{"compound": "film of P4/mmm TaRu(101) on P6₃/mcm Hf₅Si₃(101̄0)", "method": "r2SCAN+rVV10", "work of separation (WoS) [J m⁻²]": 4.87, "minimum distance across the interface d_min [angstrom]": 2.73, "ΔΦ (TaRu relative to Hf₅Si₃) [eV]": 0.765}
{"compound": "Fd-3m C(110) on F-43m TbNiSb(110)", "method": "r2SCAN+rVV10", "minimum distance across the interface d_min [angstrom]": 2.09}